Calculated properties

Crystal, Symmetry, Case, Method, Remark, ΔEf [eV]
cubic MnMoVW, F-43m, "neutral W(Mn), 32-atom cell, from the pure elements", r2SCAN+rVV10, "doubtful: the cells may be in different spin or electronic states, so their differences needn't come from the stated change", -0.52
monoclinic ordered La2Br2.5Cl0.5, C2/m, "neutral V(Br) (site 2 of 3), 30-atom cell, from the pure elements", PBEsol, -, 4.10